{"formula": "Fe at the Mo/SiO₂ coincidence phase boundary, (110) plane of Mo against the O-terminated (0001) plane of α-quartz SiO₂", "case": "site of lowest segregation energy, one solute atom per 1.19 nm², near-coincidence match of 17:6 surface cells, in-plane rotation 4.7°, misfit accommodated by straining SiO₂ -0.9% and -4.3%", "xc": "r²SCAN", "remark": "an idealized interface, with no sites tried inside the SiO2; the partner has distorted", "shortest Fe-O distance from the solute [Å]": 2.02, "shortest Fe-Mo distance from the solute [Å]": 2.54, "Bader charge of the Fe solute [e]": 0.23, "Hirshfeld magnetic moment of the Fe solute [μB]": 2.83, "Voronoi volume of the Fe solute [Å³]": 14.6}